Simulation summary

An O atom (neighbours Ga at 1.86 Å (which has 4 O), Ga at 1.89 Å (3 O), Ga at 2.15 Å (5 O); 3.18 Å from the defect) at an O vacancy holding one H (charge -1; as H on metal; the missing O was bonded to 3 Ga and 1 Zn; nearest metals Ga at 1.6 Å, Ga at 1.7 Å, Ga at 2.3 Å, Zn at 2.6 Å and Ga at 3.4 Å) in a-GaZnO (Ga:Zn = 5:1) was studied in r²SCAN ΔSCF (remark: not checked against measurements; a learned potential made the glass; metals trap two of the electrons; without the cell's charged background, about 0.2 eV higher per unit of positive charge), where its O 1s core-level shift (CLS) from the mean O binding energy in the pristine film equals -0.89 eV.
Within PBEsol ΔSCF on HSE06 geometries, an O atom (bonded to 1 H at 0.97 Å and 2 Si at 1.79 to 1.80 Å; bonded to the added H; 0.5 Å into the amorphous SiO2 from the interface) at N on C's site with added H (charge +2; 0.5 Å into the 4H-SiC from the interface) in a stack of SiO$_{2}$ film on (11$\bar{2}$0)-oriented 4H-SiC (remark: atoms' shifts narrowly missed their lab check; one small model of the interface) is found to have an O 1s XPS peak shift toward higher binding energy from the average position inside the amorphous SiO$_{2}$ before the defect is introduced of 3.28 eV, an O 1s core-level shift in the initial-state approximation, relative to the average for atoms inside the amorphous SiO$_{2}$ in the absence of the defect of 3.92 eV and an O 1s binding energy shift arising from final-state effects, relative to the average line inside the amorphous SiO$_{2}$ in the absence of the defect of -0.64 eV.
Within PBEsol ΔSCF on r²SCAN+rVV10 geometries, an O atom (bonded to 2 Si of the surface; one of 3 alike) of reacted O3 (split into 3 × O (on Si)) on clean Si$_{0.5}$Ge$_{0.5}$(100)-p(2×2) with buckled dimers (surface coverage 0.82 nm⁻²) (remark: not checked against measurements; one random arrangement of the alloy; other products may be lower) is found to have an O 1s binding energy minus that of O bonded to O in gaseous O$_{3}$ of -5.72 eV.
An O atom (bonded to 4 Al at 1.87 to 2.10 Å; 5.4 Å into the amorphous Al2O3 from the electrode's outer plane) in a stack of amorphous Al2O3 between TaN(001) electrodes was studied in PBEsol ΔSCF on r²SCAN geometries (remark: atoms' shifts narrowly missed their lab check; one small model of the interface; the stack has a lower, rebuilt form; the shift's zero is unsure by a few tenths of an eV), where its O 1s BE shift (reference: mean peak position in amorphous Al$_{2}$O$_{3}$, 3–5.5 Å from the metal) equals -0.02 eV, its O 1s BE shift excluding final-state screening, referenced to the mean line of the amorphous Al$_{2}$O$_{3}$ region 3 to 5.5 Å from the metal equals 0.00 eV and its final-state contribution to the O 1s core-level shift relative to the mean line in amorphous Al$_{2}$O$_{3}$ 3 to 5.5 Å from the metal equals -0.02 eV.
Within r²SCAN ΔSCF on r²SCAN+rVV10 geometries, a surface O atom (bonded to H and 3 La; donating an H bond to Cl; 0.4 Å above the adsorbate-free surface's top heavy atom) beside reacted HCl (split into Cl (on La) and H (on O)) on clean hexagonal La$_{2}$O$_{3}$(0001) (surface coverage 0.83 nm⁻²) (remark: its lab check passed, but had no case like this; the substrate's O line converged slowly; other products may be lower; a little less sure, as it converged slowly) is found to have an O 1s CLS relative to the substrate component of 2.54 eV and a final-state relaxation term in BE(O 1s) − BE(substrate O 1s) of 1.28 eV.
An O atom (neighbours Ga at 1.83 Å (which has 4 O), Zn at 1.96 Å (4 O), In at 2.13 Å (6 O); 2.18 Å from the defect) at an O vacancy holding one H (charge +1; as H on metal; the missing O was bonded to 1 In, 2 Ga and 1 Zn; nearest metals Ga at 2.0 Å, Zn at 2.1 Å, In at 2.3 Å, Ga at 2.4 Å and Ga at 3.4 Å) in amorphous 2:3:1 indium-gallium-zinc oxide was studied in LAK ΔSCF on r²SCAN geometries (remark: not checked against measurements; a learned potential made the glass; includes a lasting rearrangement of the glass; without the cell's charged background, about 0.2 eV higher per unit of positive charge), where its O 1s core-level shift (CLS) from the mean O binding energy in the pristine film equals -0.28 eV.
Within r²SCAN ΔSCF on HSE06 geometries, an O atom (bonded to 2 Al at 1.70 to 1.72 Å with an angle of 119°; 2.4 Å from the defect's centre; 5.2 Å into the amorphous Al2O3 from the interface at the Ga face (0001) of Al0.25Ga0.75N) at interstitial H (charge -1; 3.4 Å into the amorphous Al2O3 from the interface at the Ga face (0001) of Al0.25Ga0.75N) in a stack of Al$_{2}$O$_{3}$/Al$_{0.25}$Ga$_{0.75}$N(0001) stack (remark: atoms' shifts narrowly missed their lab check; one small model of the interface; the glass has partly ordered) is found to have an O 1s XPS peak shift toward higher binding energy from the average position inside the amorphous Al$_{2}$O$_{3}$ before the defect is introduced of -1.69 eV.
An O atom (bonded to 1 H at 0.97 Å, 1 Si at 1.76 Å and 1 Hf at 2.22 Å; bonded to the added H; 0.8 Å into the amorphous HfO2 from the interface) at an O vacancy with added H (charge +3; 0.5 Å into the amorphous HfO2 from the interface) in a stack of HfO2 on Si(001) was studied in HSE06 ΔSCF (remark: atoms' shifts narrowly missed their lab check; one small model of the interface; includes a wider rearrangement of the stack; atoms move off their sites; the passivant doesn't stay bonded at the defect), where its O 1s chemical shift relative to the same atom in the absence of the defect equals 4.02 eV.
Within r²SCAN ΔSCF on HSE06 geometries, an O atom (bonded to 2 Ga at 1.79 to 1.93 Å and 1 In at 2.15 Å; 4.6 Å from the defect's centre; 4.6 Å into the amorphous InGa3Zn2O8 from the interface) at an O vacancy (charge 0; 6.5 Å into the amorphous InGa3Zn2O8 from the interface) in a stack of amorphous Al$_{2}$O$_{3}$ on an amorphous InGa$_{3}$Zn$_{2}$O$_{8}$ substrate (remark: atoms' shifts narrowly missed their lab check; one small model of the interface; not converged with the cell's size) is found to have an O 1s chemical shift relative to the same atom in the absence of the defect of -0.14 eV.
An O atom (neighbours Ga at 1.80 Å (which has 4 O), Ga at 1.85 Å (4 O), In at 2.22 Å (6 O); 3.24 Å from the defect) at an O vacancy holding one H (charge +1; as H on metal; the missing O was bonded to 3 Ga; nearest metals Ga at 1.9 Å, Ga at 1.9 Å, Ga at 2.6 Å, In at 3.2 Å and Ga at 3.3 Å) in a-InGaO (In:Ga = 1:2) was studied in r²SCAN ΔSCF (remark: not checked against measurements; a learned potential made the glass; without the cell's charged background, about 0.2 eV higher per unit of positive charge), where its O 1s core-level shift (CLS) from the mean O binding energy in the pristine film equals 0.34 eV.
A H–Y defect pair (H$_{\mathrm{i}}$–Y$_{\mathrm{Hf}}$) in ordered Hf$_{0.5}$Zr$_{0.5}$O$_{2}$ (space group Pc) (polar orthorhombic phase, Hf and Zr in alternate (001) planes, charge 0, atom: O with 1 H at 0.98 Å, 1 Hf at 2.13 Å, 1 Zr at 2.31 Å and 1 Y at 2.34 Å, 1.0 Å from the defect) was studied in PBEsol ΔSCF on r²SCAN geometries (remark: such values missed their lab check), where its O 1s XPS chemical shift vs. the equivalent site in the defect-free crystal equals 2.09 eV and its O 1s core-level binding energy shift relative to the average over O sites in the perfect crystal equals 1.86 eV.
Within HSE06 ΔSCF, an O atom (bonded to 1 Ga at 1.87 Å and 2 In at 2.07 to 2.22 Å; 3.4 Å from the defect's centre; 3.1 Å into the amorphous In3GaZn2O8 from the interface) at an O vacancy with added 2 H (charge +2; 1.3 Å into the amorphous In3GaZn2O8 from the interface) in a stack of amorphous HfO$_{2}$ on an amorphous In$_{3}$GaZn$_{2}$O$_{8}$ substrate (remark: atoms' shifts narrowly missed their lab check; one small model of the interface) is found to have an O 1s chemical shift relative to the same atom in the absence of the defect of 0.41 eV.